Calculated properties

## Co5Si [No. 123], (101) facet, 5.0 Å slab
LDA results
remark: doubtful: it includes the strain energy of another functional's geometry
specific surface energy: 3.14 J/m2

## Ca2Pd4InSn [No. 164]
AM05 results
average DOS within approximately ±0.2 eV of the Fermi level: 0.474 states/eV per atom

## ordered MgSe0.5Te0.5 [No. 122], (110) facet, 4.4 Å slab
PBEsol results
ionisation energy: 6.17 eV

## Y2SiSe [No. 123]
PBEsol results
unit-cell edge length a: 4.052 angstrom
c: 5.717 angstrom

## Sr2Ca2MgCdP4 [No. 8]
r2SCAN+rVV10 results
remark: doubtful: it includes the strain energy of another functional's geometry
mixing energy relative to SrCaMgP2 and SrCaCdP2 in the Cmc21 structure: 0.078 meV/atom

## LuPo (lutetium polonide) [No. 225], (110) facet, 8.7 Å slab
r2SCAN+SOC results
average DOS within approximately ±0.2 eV of the Fermi level: 1.017 states/eV per atom

## ordered Sb2S0.5Te2.5 [No. 6], Bi_{Te} center (site 5 of 5), 5% Bi substitution
r2SCAN+D3(BJ) results
computed largest energy gap near the Fermi level: 0.339 eV
computed occupied-unoccupied gap: 0.000 eV

## EuAgSeF, thin (101)-oriented layer, around 11 angstroms thick, outermost selenium swapped out for tellurium
HSE06 results
remark: doubtful
E_vac − E_CBM: 3.77 eV

## Mg4Pb4Te3SSe4 [No. 1]
LDA results
remark: doubtful: it includes the strain energy of another functional's geometry
mixing energy relative to MgPbSSe and MgPbTeSe in the C2/m structure: 9.521 meV/atom

## Hf2Se3 [No. 15], (010) facet, 5.6 Å slab
HSE06 results
remark: doubtful
average DOS within approximately ±0.2 eV of the Fermi level: 0.512 states/eV per atom

## LuBiO3 [No. 161], (11-20) facet, 5.9 Å slab
HISS results
computed direct gap Eg,dir: 4.803 eV

## RhCo3 [No. 221]
PBEsol results
net magnetization: 1.38 μ_B/atom

## Ir3Co [P-6m2], Ni substituting for Ir (next to 12 Ir), 1 in 27
MACE-MPA-0 (machine-learned potential) results
ΔE_sub: -0.13 eV

## Ti3Pt2NiGe3 [No. 44], In_{Ge} center (next to 2 Ni, 2 Pt and 6 Ti), site fraction 1/12
r²SCAN results
unit-cell edge length a: 4.138 angstrom
b: 12.45 angstrom
c: 5.891 angstrom
average of the 10 shortest interatomic distances from the doping site: 2.811 angstrom
volume change per atom: 1.278 %

## FePdNi4 [No. 12]
EAM (force field) results
remark: without LO-TO splitting
top zone-centre optical mode: 288 1/cm

## TiNbMoS6, nanosheet
WC results
remark: doubtful: it includes the strain energy of another functional's geometry
enthalpy of formation: -1.04 eV atom⁻¹

## Sc2InS [R3m], (11-20) surface, 3.5 Å film
HSE06 results
average DOS within approximately ±0.2 eV of the Fermi level: 0.753 states/eV per atom

## MgBi2F12 [No. 2], nanosheet, 2L
r2SCAN+D4 results
ionisation energy: 11.08 eV

## cubic cadmium selenide [No. 216], Ge_{Cd} center, site fraction 1/16
SevenNet-l3i5 (machine-learned potential) results
ΔE_sub: 1.15 eV

## MoO3 [Pnna], neutral Li interstitial, 32-atom cell, Mo-rich
PET-OMAD-S (machine-learned potential) results
E_f: -2.78 eV

## Ag2SnSiTe4 [No. 42], Ag_{Sn}⁰ center, 32-atom cell, μi = μi(pure element)
PET-OMat-S (machine-learned potential) results
E_f: 0.24 eV

## BaAuZnIn [No. 160], Hg_{In} center, site fraction 1/8
r²SCAN results
unit-cell edge length a: 4.594 angstrom
c: 18.21 angstrom
average of the 6 shortest interatomic distances from the doping site: 2.934 angstrom
volume change per atom: -0.363 %

## L12 Pd3Sn [No. 221]
GAM results
computed occupied-unoccupied gap: 0.000 eV

## TiCrC [R3m], neutral Cr interstitial, 36-atom cell
HSE06 results
average DOS within approximately ±0.4 eV of the Fermi level: 0.522 states/eV per atom